Simulation summary

## amorphous Hf74Si26 oxynitride with 11% N
r2SCAN+rVV10 results
remark: a learned potential made the glass
density: 7.58 g/cm3

## amorphous La51Ti49 oxide
r2SCAN+rVV10 results
remark: a learned potential made the glass
density: 5.26 g/cm3